First-principles data

antimony substituting for silicon at the Σ5 (210)[001] symmetric tilt grain boundary in fluorite NiSi$_2$, substituting on the most compressed Si site, one solute atom per 1.30 nm² | DFT (r2SCAN) (remark: not checked against measurements) | energy of the segregated solute minus that of the solute on a substitutional site in bulk NiSi$_2$: -0.02 eV